| formula | space group | system | method | calculated Eg without the fault [eV] |
|---|---|---|---|---|
| gallium nitride | F-43m | intrinsic SF on (111), periodic images 44 Å apart | HSE06 on r²SCAN geometries | 3.017 |
| silicon | P63/mmc | extrinsic-type stacking fault on the (0001) plane, periodic images 54 Å apart | HSE06 on r²SCAN geometries | 0.970 |